Relaxed structures from a DFT study of an ordered monolayer of the carboxylic acid C8H8O2 (R-COOH → RCOO* + ½ H2, R = benzyl) on bare TiN(100)

They can include metastable forms, forms that only their symmetry keeps from distorting, and reference structures, such as a clean host or a free molecule. Many lattices were held, and may come from another functional. Learned potentials proposed many of the starting structures, and made any amorphous part.

A slab (16 C, 14 H, 20 N, 4 O and 20 Ti atoms), relaxed in rev-vdW-DF2 with the first 20 atoms held:
74
Lattice="5.7992 3.3138 0 -3.3138 5.7992 0 0 0 36" pbc="T T F"
N 0 0 1
Ti -0.414 2.071 1
N 1.657 2.485 1
Ti 3.728 2.9 1
N -0.828 4.142 1
Ti 1.243 4.556 1
N 3.314 4.971 1
Ti -1.243 6.213 1
N 0.828 6.628 1
Ti 2.9 7.042 1
Ti 0 0 3.112
N -0.414 2.071 3.112
Ti 1.657 2.485 3.112
N 3.728 2.9 3.112
Ti -0.828 4.142 3.112
N 1.243 4.557 3.112
Ti 3.314 4.971 3.112
N -1.243 6.213 3.112
Ti 0.828 6.628 3.112
N 2.9 7.042 3.112
Ti -0.387 2.065 5.225
Ti 3.72 2.874 5.227
Ti 1.217 4.564 5.229
N 3.314 4.971 5.239
Ti -1.244 6.215 5.245
Ti 2.908 7.068 5.227
N 1.659 2.489 5.263
N 5.796 3.316 5.259
N -0.83 4.14 5.26
N 0.832 6.626 5.263
Ti 3.316 4.97 7.214
N -0.428 2.048 7.311
N 3.704 2.915 7.304
N 1.259 4.583 7.313
N 2.925 7.025 7.318
Ti 1.637 2.488 7.386
Ti -0.82 4.137 7.38
N -1.245 6.216 7.382
Ti 0.835 6.641 7.386
Ti 2.49 9.098 7.378
O 1.416 2.801 9.444
O -0.545 3.939 9.412
O 1.023 6.944 9.437
O 2.198 8.885 9.406
C 0.502 3.501 10.003
C 1.486 7.999 9.994
H 3.243 6.469 11.191
H 1.237 1.178 11.257
C 0.702 3.95 11.43
H 1.582 4.623 11.396
C 1.112 8.266 11.43
H 3.332 2.341 11.499
H 4.655 3.525 11.64
H -0.149 4.594 11.7
C 2.856 6.559 12.214
C 1.182 1.561 12.282
C 0.928 2.92 12.515
C 1.772 7.406 12.481
H 4.315 5.193 13.04
H -1.753 5.429 13.173
C 3.469 5.85 13.253
C -1.95 6.486 13.361
C 0.867 3.379 13.84
C 1.319 7.529 13.801
H 3.788 2.391 14.016
H 0.666 4.437 14.027
C 3.023 5.994 14.567
C 1.283 1.149 14.675
C 1.942 6.835 14.838
C 1.038 2.504 14.912
H 3.516 5.443 15.371
H -1.898 6.252 15.506
H 0.974 2.884 15.935
H 1.576 6.952 15.863

A slab (16 C, 14 H, 20 N, 4 O and 20 Ti atoms), relaxed in rev-vdW-DF2 with the first 20 atoms held:
74
Lattice="0 10.77 0 -4.1423 -0.8285 0 0 0 36" pbc="T T F"
Ti -2.071 -0.414 1
N 0 0 1
N -2.485 1.657 1
Ti -0.414 2.071 1
Ti -2.9 3.728 1
N -0.828 4.142 1
N -3.314 5.799 1
Ti -1.243 6.213 1
Ti -3.728 7.87 1
N -1.657 8.285 1
N -2.071 -0.414 3.112
Ti 0 0 3.112
Ti -2.485 1.657 3.112
N -0.414 2.071 3.112
N -2.9 3.728 3.112
Ti -0.828 4.142 3.112
Ti -3.314 5.799 3.112
N -1.243 6.214 3.112
N -3.728 7.87 3.112
Ti -1.657 8.285 3.112
Ti -0.408 2.055 5.223
Ti -2.893 3.73 5.236
N -0.823 4.144 5.239
Ti -1.24 6.233 5.226
Ti -3.736 7.872 5.234
Ti -2.079 10.35 5.233
N -2.483 1.655 5.255
N -3.31 5.803 5.26
N -1.663 8.287 5.263
N -0.007 10.765 5.26
Ti -0.815 4.144 7.231
N -0.4 2.096 7.304
N -1.212 6.202 7.304
N -3.757 7.877 7.315
N -2.101 10.337 7.311
Ti -0.022 0.002 7.376
Ti -2.478 1.661 7.364
N -2.886 3.73 7.369
Ti -3.303 5.804 7.371
Ti -1.678 8.281 7.379
O -0.332 0.186 9.395
O -2.198 1.472 9.408
O -2.97 6.009 9.431
O -1.797 7.948 9.421
C -1.281 0.806 9.991
C -2.189 6.866 9.975
H -2.408 3.194 11.055
C -1.61 6.524 11.334
H -0.584 6.93 11.341
H -1.535 5.427 11.392
C -1.263 0.672 11.495
H -3.322 8.702 11.582
H -1.406 10.364 11.689
H -0.219 0.885 11.794
C -2.64 2.766 12.033
C -2.19 1.482 12.363
C -3.159 8.173 12.527
C -2.344 7.038 12.554
H -3.717 4.507 12.687
C -3.39 3.502 12.951
C -2.534 0.957 13.618
C -3.766 8.624 13.704
H -0.244 10.346 13.684
H -1.551 5.468 13.796
C -2.16 6.37 13.774
H -2.217 -0.054 13.881
C -3.702 2.98 14.208
C -3.283 1.692 14.535
H -0.132 4.399 14.928
C -2.767 6.82 14.943
C -3.574 7.958 14.913
H -3.538 1.255 15.504
H -4.066 8.317 15.82
H -2.616 6.272 15.877

A slab (16 C, 14 H, 20 N, 4 O and 20 Ti atoms), relaxed in rev-vdW-DF2 with the first 20 atoms held:
74
Lattice="5.7992 3.3138 0 -3.3138 5.7992 0 0 0 36" pbc="T T F"
N 0 0 1
Ti -0.414 2.071 1
N 1.657 2.485 1
Ti 3.728 2.9 1
N -0.828 4.142 1
Ti 1.243 4.556 1
N 3.314 4.971 1
Ti -1.243 6.213 1
N 0.828 6.628 1
Ti 2.9 7.042 1
Ti 0 0 3.112
N -0.414 2.071 3.112
Ti 1.657 2.485 3.112
N 3.728 2.9 3.112
Ti -0.828 4.142 3.112
N 1.243 4.557 3.112
Ti 3.314 4.971 3.112
N -1.243 6.213 3.112
Ti 0.828 6.628 3.112
N 2.9 7.042 3.112
N -0.001 0 5.239
Ti -0.404 2.098 5.232
Ti 3.701 2.907 5.228
Ti 1.244 4.556 5.245
Ti -1.218 6.206 5.229
Ti 2.892 7.017 5.222
N 1.656 2.482 5.268
N -0.831 4.144 5.26
N 3.318 4.969 5.259
N 0.829 6.63 5.26
Ti 5.797 3.312 7.214
N -0.387 2.055 7.321
N 3.744 2.924 7.306
N -1.262 6.191 7.321
N 2.875 7.057 7.301
Ti 1.671 2.478 7.393
Ti -0.832 4.133 7.378
N 1.243 4.558 7.381
Ti 3.315 4.992 7.375
Ti 0.811 6.619 7.382
O -1.065 3.875 9.41
O 3.573 5.241 9.412
O 0.603 6.895 9.396
O 2.021 2.334 9.482
C 3.097 1.882 9.994
C -1.583 2.865 9.998
H 1.704 4.36 11.008
H -1.908 5.431 11.035
H 4.389 3.069 11.062
C 3.598 2.344 11.348
C -1.339 2.726 11.477
H -0.238 2.791 11.585
H 4.142 5.042 11.798
H 0.843 7.306 11.795
C 1.8 4.022 12.044
C -2.147 5.095 12.049
C 2.692 2.984 12.363
C -1.952 3.753 12.4
H 0.571 1.253 12.724
H 0.354 5.431 12.794
C -2.615 6.006 12.999
C 1.049 4.631 13.051
C 2.815 2.591 13.704
C 3.553 6.661 13.709
H 3.698 5.613 13.988
H 0.206 7.596 13.963
C -2.895 5.598 14.303
C 1.159 4.216 14.38
C 2.053 3.195 14.706
C 3.086 7.573 14.656
H 0.058 0.524 15.036
H 0.552 4.694 15.153
H 2.157 2.861 15.742
H 2.861 7.232 15.67

A slab (8 C, 7 H, 12 N, 2 O and 12 Ti atoms), relaxed in rev-vdW-DF2 with the first 12 atoms held:
41
Lattice="-3.3138 5.7992 0 -4.1423 -0.8285 0 0 0 36" pbc="T T F"
Ti -2.071 -0.414 1
N 0 0 1
Ti -4.557 1.243 1
N -2.485 1.657 1
N -4.971 3.314 1
Ti -2.9 3.728 1
N -2.071 -0.414 3.112
Ti 0 0 3.112
N -4.557 1.243 3.112
Ti -2.485 1.657 3.112
Ti -4.971 3.314 3.112
N -2.9 3.728 3.112
Ti -4.555 1.243 5.248
N -2.485 1.656 5.248
Ti -2.901 3.749 5.23
Ti -5.386 5.363 5.232
N -0.005 0.004 5.261
N -4.968 3.309 5.259
Ti -2.487 1.657 7.244
N -2.097 -0.402 7.318
N -2.877 3.716 7.317
N -4.557 1.243 7.385
Ti -4.962 3.314 7.376
Ti -3.324 5.794 7.379
O -4.781 3.609 9.409
O -3.59 5.541 9.443
C -4.272 4.618 10.006
H -4.398 2.001 11.181
C -4.552 4.74 11.489
H -5.642 4.592 11.595
H -0.998 -0.037 11.812
C -3.875 2.356 12.073
C -3.842 3.727 12.362
H -3.306 0.382 12.7
C -3.262 1.446 12.934
C -3.187 4.155 13.525
H -3.171 5.221 13.771
C -2.6 1.88 14.084
C -2.563 3.242 14.379
H -2.111 1.158 14.744
H -6.179 2.772 15.267

A slab (8 C, 7 H, 12 N, 2 O and 12 Ti atoms), relaxed in rev-vdW-DF2 with the first 12 atoms held:
41
Lattice="-3.3138 5.7992 0 -4.1423 -0.8285 0 0 0 36" pbc="T T F"
Ti -2.071 -0.414 1
N 0 0 1
Ti -4.557 1.243 1
N -2.485 1.657 1
N -4.971 3.314 1
Ti -2.9 3.728 1
N -2.071 -0.414 3.112
Ti 0 0 3.112
N -4.557 1.243 3.112
Ti -2.485 1.657 3.112
Ti -4.971 3.314 3.112
N -2.9 3.728 3.112
Ti -2.079 -0.395 5.232
Ti -4.548 1.224 5.23
N -4.971 3.314 5.248
Ti -2.899 3.727 5.247
N -2.483 1.663 5.261
N -3.315 5.793 5.261
Ti -4.97 3.312 7.245
N -4.539 1.262 7.319
N -5.403 5.364 7.317
Ti -0.009 0.003 7.378
Ti -2.475 1.659 7.38
N -2.898 3.727 7.385
O -0.356 0.116 9.439
O -2.197 1.445 9.42
C -1.352 0.683 10.005
H -2.314 3.057 11.275
C -1.59 0.393 11.472
H -2.663 0.138 11.558
H -4.314 5.306 11.748
C -1.735 2.841 12.178
C -1.278 1.537 12.415
H -5.972 4.036 12.904
C -5.607 3.027 13.098
C -4.698 0.45 13.588
H -0.208 0.26 13.789
C -4.875 2.764 14.258
C -4.419 1.469 14.502
H -4.655 3.569 14.964
H -3.837 1.249 15.4

A slab (8 C, 7 H, 12 N, 2 O and 12 Ti atoms), relaxed in rev-vdW-DF2 with the first 12 atoms held:
41
Lattice="-3.3138 5.7992 0 -4.1423 -0.8285 0 0 0 36" pbc="T T F"
Ti -2.071 -0.414 1
N 0 0 1
Ti -4.557 1.243 1
N -2.485 1.657 1
N -4.971 3.314 1
Ti -2.9 3.728 1
N -2.071 -0.414 3.112
Ti 0 0 3.112
N -4.557 1.243 3.112
Ti -2.485 1.657 3.112
Ti -4.971 3.314 3.112
N -2.9 3.728 3.112
Ti -2.071 -0.415 5.247
N 0 0.001 5.246
Ti -4.566 1.262 5.231
Ti -2.893 3.708 5.23
N -2.488 1.651 5.262
N -4.97 3.32 5.26
Ti -3.313 5.798 7.242
N -4.576 1.223 7.318
N -2.881 3.748 7.316
N -2.071 -0.415 7.383
Ti -2.496 1.659 7.378
Ti -4.96 3.319 7.379
O -4.674 3.118 9.407
O -2.864 1.749 9.457
C -3.878 2.304 9.995
H -5.095 1.17 11.226
C -4.303 1.926 11.401
H -3.214 -0.591 11.469
H -4.822 2.797 11.822
C -2.859 0.046 12.286
C -3.29 1.377 12.366
H -5.021 4.274 13.208
C -5.323 5.322 13.261
C -2.823 2.172 13.421
H -3.138 3.217 13.487
C -1.56 0.318 14.317
C -1.961 1.652 14.389
H -0.887 -0.097 15.072
H -1.602 2.292 15.199

A slab (16 C, 14 H, 28 N, 4 O and 28 Ti atoms), relaxed in rev-vdW-DF2 with the first 28 atoms held:
90
Lattice="-5.7992 7.4561 0 -5.7992 -3.3138 0 0 0 36" pbc="T T F"
Ti -6.214 -1.243 1
N -4.142 -0.829 1
Ti -2.071 -0.414 1
N 0 0 1
N -6.628 0.828 1
Ti -4.557 1.243 1
N -2.485 1.657 1
N -9.113 2.485 1
Ti -7.042 2.9 1
N -4.971 3.314 1
Ti -2.9 3.728 1
Ti -9.527 4.556 1
N -7.456 4.971 1
Ti -5.385 5.385 1
N -6.214 -1.243 3.112
Ti -4.142 -0.829 3.112
N -2.071 -0.414 3.112
Ti 0 0 3.112
Ti -6.628 0.828 3.112
N -4.557 1.243 3.112
Ti -2.485 1.657 3.112
Ti -9.113 2.485 3.112
N -7.042 2.9 3.112
Ti -4.971 3.314 3.112
N -2.9 3.728 3.112
N -9.527 4.557 3.112
Ti -7.456 4.971 3.112
N -5.385 5.385 3.112
Ti -6.192 -1.23 5.22
Ti -2.094 -0.44 5.238
N -0.004 0 5.248
Ti -8.678 0.437 5.224
Ti -4.572 1.227 5.216
N -2.484 1.656 5.24
Ti -7.059 2.902 5.229
N -4.967 3.314 5.244
Ti -9.51 4.559 5.235
Ti -5.389 5.387 5.233
N -4.142 -0.832 5.263
N -6.626 0.832 5.253
N -9.12 2.489 5.256
N -7.452 4.968 5.27
Ti -2.485 1.661 7.222
Ti -4.963 3.327 7.23
Ti -5.809 7.443 7.237
N -6.234 -1.265 7.314
N -4.533 1.269 7.314
N -7.011 2.888 7.313
N -9.556 4.569 7.318
Ti -4.152 -0.815 7.389
N -2.075 -0.407 7.401
Ti -6.611 0.83 7.364
Ti -9.101 2.475 7.371
N -2.897 3.719 7.37
Ti -7.473 4.962 7.401
N -5.387 5.383 7.379
O -6.338 0.654 9.407
O -8.928 2.741 9.384
O -4.512 -0.69 9.457
O -7.666 4.621 9.472
C -5.522 -0.128 10.004
C -8.326 3.673 10.018
H -2.26 2.067 10.193
H -5.112 6.204 10.435
H -4.614 2.43 10.882
C -2.475 2.59 11.132
C -10.984 3.357 11.42
H -7.333 6.547 11.438
C -5.779 -0.425 11.471
C -3.799 2.78 11.524
C -8.418 3.599 11.525
H -5.439 -1.457 11.652
H -8.049 2.593 11.803
C -7.211 -0.239 11.909
H -7.744 4.344 11.97
C -6.444 6.841 12.004
H -5.105 0.222 12.063
C -9.82 3.765 12.091
C -4.088 3.431 12.727
H -5.125 3.598 13.028
C -7.513 0.404 13.115
C -0.764 -0.066 13.282
C -9.955 4.324 13.371
C -3.04 3.887 13.529
H -1.75 0.08 13.731
H -6.697 0.787 13.736
H -9.059 4.657 13.905
C -5.411 -2.988 13.968
H -9.055 1.091 14.466
H -5.489 -2.547 14.965

A slab (16 C, 14 H, 28 N, 4 O and 28 Ti atoms), relaxed in rev-vdW-DF2 with the first 28 atoms held:
90
Lattice="-5.7992 7.4561 0 -5.7992 -3.3138 0 0 0 36" pbc="T T F"
Ti -6.214 -1.243 1
N -4.142 -0.829 1
Ti -2.071 -0.414 1
N 0 0 1
N -6.628 0.828 1
Ti -4.557 1.243 1
N -2.485 1.657 1
N -9.113 2.485 1
Ti -7.042 2.9 1
N -4.971 3.314 1
Ti -2.9 3.728 1
Ti -9.527 4.556 1
N -7.456 4.971 1
Ti -5.385 5.385 1
N -6.214 -1.243 3.112
Ti -4.142 -0.829 3.112
N -2.071 -0.414 3.112
Ti 0 0 3.112
Ti -6.628 0.828 3.112
N -4.557 1.243 3.112
Ti -2.485 1.657 3.112
Ti -9.113 2.485 3.112
N -7.042 2.9 3.112
Ti -4.971 3.314 3.112
N -2.9 3.728 3.112
N -9.527 4.557 3.112
Ti -7.456 4.971 3.112
N -5.385 5.385 3.112
Ti -6.214 -1.243 5.227
Ti -2.09 -0.416 5.227
N -6.629 0.832 5.246
Ti -4.538 1.244 5.226
N -9.113 2.485 5.244
Ti -7.022 2.919 5.239
Ti -2.92 3.711 5.216
Ti -9.507 4.573 5.218
Ti -5.406 5.366 5.24
N -5.798 7.453 5.245
N -4.148 -0.828 5.253
N -2.48 1.657 5.255
N -4.971 3.31 5.264
N -7.457 4.975 5.266
Ti -0.005 0.005 7.232
Ti -6.623 0.823 7.234
Ti -9.11 2.484 7.229
N -2.058 -0.393 7.314
N -8.681 0.439 7.312
N -4.57 1.222 7.311
N -9.543 4.531 7.314
N -6.214 -1.242 7.368
Ti -4.141 -0.834 7.366
Ti -2.488 1.665 7.37
N -7.048 2.891 7.393
Ti -4.967 3.31 7.386
Ti -7.463 4.976 7.392
N -5.379 5.395 7.394
O -3.893 -1.025 9.401
O -2.749 1.846 9.417
O -4.641 3.095 9.432
O -7.789 5.195 9.455
C -2.964 -1.648 10.016
C -3.693 2.461 10.015
H -10.133 3.767 10.019
H -5.58 5.123 10.848
H -6.357 2.914 11.006
C -10.239 3.619 11.099
C -3.077 -1.711 11.52
C -3.653 2.489 11.528
C -5.144 5.821 11.567
H -3.54 3.554 11.803
H -3.588 -0.797 11.863
H -2.743 1.969 11.859
C -6.182 2.274 11.874
C -9.663 4.535 11.989
H -7.865 5.725 11.959
C -4.87 1.937 12.241
H -8.276 2.102 12.33
C -7.265 1.805 12.617
C -5.286 5.611 12.942
H -5.825 4.734 13.31
C -4.679 1.113 13.36
C -9.819 4.319 13.365
H -3.659 0.853 13.663
C -7.065 0.979 13.726
C -10.523 3.211 13.839
C -5.765 0.63 14.094
H -9.373 5.025 14.072
H -7.92 0.613 14.3
H -10.627 3.055 14.915
H -5.591 -0.018 14.957

A slab (16 C, 14 H, 28 N, 4 O and 28 Ti atoms), relaxed in rev-vdW-DF2 with the first 28 atoms held:
90
Lattice="-5.7992 7.4561 0 -5.7992 -3.3138 0 0 0 36" pbc="T T F"
Ti -6.214 -1.243 1
N -4.142 -0.829 1
Ti -2.071 -0.414 1
N 0 0 1
N -6.628 0.828 1
Ti -4.557 1.243 1
N -2.485 1.657 1
N -9.113 2.485 1
Ti -7.042 2.9 1
N -4.971 3.314 1
Ti -2.9 3.728 1
Ti -9.527 4.556 1
N -7.456 4.971 1
Ti -5.385 5.385 1
N -6.214 -1.243 3.112
Ti -4.142 -0.829 3.112
N -2.071 -0.414 3.112
Ti 0 0 3.112
Ti -6.628 0.828 3.112
N -4.557 1.243 3.112
Ti -2.485 1.657 3.112
Ti -9.113 2.485 3.112
N -7.042 2.9 3.112
Ti -4.971 3.314 3.112
N -2.9 3.728 3.112
N -9.527 4.557 3.112
Ti -7.456 4.971 3.112
N -5.385 5.385 3.112
Ti -6.215 -1.242 5.24
Ti -2.092 -0.412 5.23
N -6.628 0.83 5.245
Ti -4.536 1.239 5.232
N -9.114 2.485 5.243
Ti -7.022 2.915 5.228
Ti -2.918 3.708 5.218
Ti -9.507 4.577 5.217
Ti -5.405 5.367 5.233
N -5.798 7.455 5.246
N -4.149 -0.829 5.262
N -2.48 1.656 5.266
N -4.97 3.309 5.258
N -7.456 4.975 5.258
Ti -0.007 0.002 7.233
Ti -6.624 0.826 7.234
Ti -9.112 2.486 7.225
N -2.057 -0.394 7.314
N -8.683 0.44 7.324
N -4.572 1.218 7.309
N -9.541 4.529 7.313
N -6.215 -1.244 7.393
Ti -4.132 -0.847 7.38
Ti -2.493 1.673 7.391
N -7.049 2.892 7.366
Ti -4.968 3.325 7.375
Ti -7.452 4.967 7.38
N -5.377 5.394 7.386
O -3.848 -1.092 9.446
O -4.75 3.039 9.406
O -7.73 5.154 9.408
O -2.87 1.776 9.459
H -6.463 0.874 10.013
C -3.944 2.232 9.981
C -8.71 5.71 10.014
H -8.866 1.165 10.587
H -5.416 -2.689 10.714
C -6.749 1.402 10.932
C -8.095 1.528 11.269
C -4.292 1.781 11.389
H -3.983 0.726 11.467
C -8.704 5.544 11.522
C -5.418 -2.193 11.689
H -8.298 4.537 11.715
C -5.745 1.919 11.763
H -2.14 -1.219 11.918
H -1.75 0.974 11.882
H -3.655 2.353 12.088
C -4.217 -1.718 12.234
C -6.626 -2.006 12.357
C -8.461 2.126 12.479
H -9.519 2.225 12.743
C -6.125 2.529 12.963
C -7.471 2.618 13.331
C -4.258 -1.077 13.48
C -6.657 -1.359 13.594
H -5.353 2.937 13.623
H -3.328 -0.696 13.916
H -1.809 2.118 14.109
C -5.466 -0.9 14.158
H -7.747 3.093 14.276
H -5.478 -0.384 15.121
